trigonal MoWCrN<sub>3</sub> (P3m1) was studied in r²SCAN, where its mean distance from the Mo site to its 6 nearest neighbours equals 2.181 Å.
monoclinic MoPtS<sub>4</sub> (P2/m) was studied in rev-vdW-DF2, where its mean distance from the Mo site to its 6 nearest neighbours equals 2.426 Å.
Within PBEsol, Hf2Mo3SiCN3 (Imm2) (remark: doubtful: the cells may differ in a second way, such as a distortion that only some of them made, so their differences needn't come from the stated change) is found to have a mean distance from the Mo site to its 6 nearest neighbours of 2.332 Å.
Within PBEsol, monoclinic HfW<sub>2</sub>MoO<sub>8</sub> (P2/m) is found to have a mean distance from the Mo site to its 6 nearest neighbours of 2.048 Å.
monoclinic Mo<sub>4</sub>S<sub>4</sub>Se<sub>3</sub>Te (Pm) was studied in r²SCAN+rVV10, where its mean distance from the Mo site to its 6 nearest neighbours equals 2.492 Å.
monoclinic Mo<sub>4</sub>Se<sub>7</sub>S (Cm) was studied in PBE+D3(BJ), where its mean distance from the Mo site to its 6 nearest neighbours equals 2.512 Å.
Within PBE+D3(BJ), monoclinic HfMoS<sub>4</sub> (P2/m) is found to have a mean distance from the Mo site to its 6 nearest neighbours of 2.439 Å.
Sc₂CoMoO₆ (C2/m) was studied in PBE (remark: doubtful), where its mean distance from the Mo site to its 6 nearest neighbours equals 2.011 Å.
Within PBEsol, rutile MoO2 (P42/mnm) (remark: doubtful) is found to have a mean distance from the Mo site to its 6 nearest neighbours of 2.016 Å.
monoclinic HfMo<sub>2</sub>IrO<sub>8</sub> (C2/m) was studied in PBE, where its mean distance from the Mo site to its 6 nearest neighbours equals 2.011 Å.
monoclinic Mo<sub>2</sub>TiCrN<sub>4</sub> (P2/m) was studied in PBE, where its mean distance from the Mo site to its 6 nearest neighbours equals 2.192 Å.
monoclinic Nb<sub>2</sub>TiMoS<sub>8</sub> (Cm) was studied in PBEsol, where its mean distance from the Mo site to its 6 nearest neighbours equals 2.407 Å.
monoclinic MoSn<sub>3</sub>S<sub>8</sub> (Pm) was studied in rev-vdW-DF2, where its mean distance from the Mo site to its 6 nearest neighbours equals 2.449 Å.
HfMoO4 (P21/c) was studied in PBEsol, where its mean distance from the Mo site to its 6 nearest neighbours equals 2.027 Å.
Within r²SCAN, monoclinic MoTiCN (Pm) is found to have a mean distance from the Mo site to its 6 nearest neighbours of 2.199 Å.
Nb₂TiMoO₈ (Cm) was studied in PBEsol (remark: not the ground state), where its mean distance from the Mo site to its 6 nearest neighbours equals 2.029 Å.
monoclinic VMoS<sub>4</sub> (C2/m) was studied in rVV10, where its mean distance from the Mo site to its 6 nearest neighbours equals 2.437 Å.
Within r²SCAN+rVV10, monoclinic MoSn<sub>2</sub>S<sub>3</sub>Se<sub>3</sub> (Cm) is found to have a mean distance from the Mo site to its 6 nearest neighbours of 2.511 Å.